Calculated properties

| compound | functional | remark | ETS − EIS, with the reactants adsorbed separately as the initial state [eV] |
|---|---|---|---|
| the reaction IrF* + H* → Ir* + HF* on Al/Ir-terminated IrAl(110) | optB88-vdW//rev-vdW-DF2 | the same calculation in rev-vdW-DF2 missed its lab check; the saddle is only one stage's, and another may be higher; DFT didn't follow the whole path | 1.35 |